First-principles data

Formula	Symmetry	System	Theory	Remark	Result
3C-SiC	F-43m	Y on Si's site, charge -1, no free-carrier scattering, 1e20 defects/cm³	r2SCAN + T-matrix and Boltzmann transport	this method missed its lab check on dopants that give free carriers; the defect's scattering is probably a little low; may not be converged in the phonon mesh	phonon thermal conductivity at 300 K with defect-induced force-constant changes but no mass difference 247 W/mK
cubic C	Fd3̄m	W_C, q = +1, 1 unpaired spin, defect density 1e20 cm⁻³, without phonon-carrier scattering	r2SCAN + T-matrix and Boltzmann transport	this method missed its lab check on dopants that give free carriers; leaves out scattering by the defect's spin or reorientation; rough, as its electronic state depends on the k-points; the force constants are rough	lattice thermal conductivity at 300 K with defect scattering from the mass difference only 494 W/mK; phonon thermal conductivity at 300 K with defect-induced force-constant changes but no mass difference 447 W/mK